At the PET-OMat-S (machine-learned potential) level, TaMo5N6 (tantalum molybdenum nitride) (space group Cm) (remark: without LO-TO splitting) shows a highest Γ-point phonon frequency of 598 cm^-1. According to GGA-PBE, WMoN2 (tungsten molybdenum nitride) (space group Pmma) has a DOS within ~0.2 eV of E_F of 0.439 states/eV per atom. According to LDA, Hf4PtSi3 (hafnium platinum silicide) (space group Pm) ((001) in-plane biaxial strain of +1.5%) has a DOS within ~0.2 eV of E_F of 0.598 states/eV per atom. According to GFN1-xTB (tight binding), WSSe (space group P-6m2) has an electron effective mass of 0.58 m_0. At the GGA-PBE level, InGaP2 (indium gallium phosphide) (space group Cm) shows a V/N of 24 Å^3/atom. At the r²SCAN level, 4H-Ag (space group P63/mmc) (relaxed from P63/mmc) (remark: doubtful) shows a mean Fermi velocity ⟨v_F⟩ of 14.39 10⁵ m/s. At the GGA-PBE level, InGaAl8P10 (space group Cm) shows a calculated minimum direct band gap of 1.513 eV. According to MACE-MPA-0+D3(BJ) (machine-learned potential), In3Ga4As3Sb4 (space group R3m) has a lowest q = 0 optical phonon frequency ν_opt (minus sign if imaginary) of 21.76 cm^-1. At the HSEsol level, BaSrZrTiO6 (space group P4/nmm) shows a calculated band-gap energy of 3.8 eV. According to GGA-PBE, the Ni-Ag-Cu-In compound NiAgCu2In2 (space group P-6m2) has a V/N of 16 Å^3/atom. According to RPBE, Ba10As5ClBr4 (space group R-3m) has a calculated band-gap energy of 1.2 eV. According to PW91, a nanosheet of GaP (gallium phosphide) (remark: without LO-TO splitting) has a highest Γ-point phonon frequency of 438 cm^-1. At the GGA-PBEsol level, Hg2SeTe (space group P3m1) (remark: doubtful) shows a polycrystalline shear modulus in the Voigt-Reuss-Hill approximation of 12.66 GPa, a Young's modulus (Voigt–Reuss–Hill average) of 34.76 GPa, an elastic constant C11 of 62.43 GPa, an elastic constant C12 of 40.73 GPa, an elastic constant C13 of 31.41 GPa and an elastic constant C33 of 76.88 GPa. At the LDA level, CuAlO2 (space group I4mm) (at 8 GPa) shows a calculated band-gap energy of 0.0 eV. When CuGaS2 (chalcopyrite, I-42d) is measured, the band gap is 2.43 eV (direct). According to GGA-PBE, CuGaS2 (space group R3m) has a calculated minimum direct band gap of 0.261 eV. At the GFN1-xTB (tight binding) level, SiGe (space group R-3m) (remark: doubtful: the gap is so narrow that the bands may be crossed or inverted) shows a calculated minimum direct band gap of 0.111 eV.